First-principles data

With r2SCAN+U, we obtain for GaCrMoO6 (P42nm) a formation energy of -2.08 eV/atom.
With DFT-PBEsol, we obtain for ScAlW3O12 (P213) (remark: with most of the surface rearranged) a particle flatness (Wulff model) of 1, a degree of elongation of the equilibrium particle shape of 1 and a Wulff crystal sphericity of 0.95.
With r2SCAN0, we obtain for CaTeF6 (Fm-3m) a cell volume per atom of 20.0 Å³/atom.
Calculations on the (001) surface of Ni26Zn8N9 (Amm2) with DFT-r2SCAN yield a r²SCAN adsorption energy of COOH of -0.94 eV, a r²SCAN adsorption energy of HCOO of -0.93 eV and an E_ads(COOH) − E_ads(HCOO) (r2SCAN) of -0.01 eV.
With r2SCAN+rVV10, we obtain for trigonal As2CdIn2Te (#156) a density of 5.70 g/cm3, a ΔE vs. competing phases of 33 meV atom⁻¹ and a cohesive energy of 2.92 eV/atom.
With DFT-r2SCAN, we obtain for Zr8O2N7 (R-3m) a formation energy of -2.06 eV/atom.
With DFT-r2SCAN, we obtain for BiBO3 (P21/c) a density of 6.80 g/cm3, a ΔE vs. competing phases of 6 meV atom⁻¹ and a cohesive energy of 5.38 eV/atom.
Calculations on NiCo3As4Te4 (R3) with DFT-r2SCAN yield a highest magnetic moment on any atom of 0.34 μ_B, a magnetisation μ_0M of 0.05 T, an absolute value of the spin polarization at E_F of 87 % and an energy of the lowest non-ferromagnetic order relative to the ferromagnetic state of 8 meV per magnetic atom.
With DFT-r2SCAN, we obtain for SnB3O6 (P2) a density of 3.40 g/cm3, a ΔE vs. competing phases of 89 meV atom⁻¹ and a cohesive energy of 6.13 eV/atom.
Calculations on TiRu8Si7 (Pm-3m) with revTPSS yield a net spin moment of 0.00 μ_B/atom.
Calculations on rhombohedral AsMgNTh (#166) with DFT-r2SCAN yield a shear modulus μ of 56 GPa and a Young's modulus of 139 GPa.
Calculations on rhombohedral Al3CoO6 (#146) with DFT-r2SCAN yield a density of 4.60 g/cm3, a ΔE vs. competing phases of 24 meV atom⁻¹ and a cohesive energy of 6.04 eV/atom.
Calculations on tetragonal Ba2F5LaS (#129) with DFT-r2SCAN yield a bulk modulus B of 73 GPa.
Calculations on monoclinic Au5Cu3PdPt6Ru6 (#8) with DFT-r2SCAN yield a shear modulus μ of 64 GPa and a Young's modulus of 174 GPa.
With revTPSS, we obtain for monoclinic CMo3Pd3 (#12) a net spin moment of 0.00 μ_B/atom.
Calculations on Sc9Mg3B12F2 (P31m) with DFT-r2SCAN yield a formation energy of -1.02 eV/atom.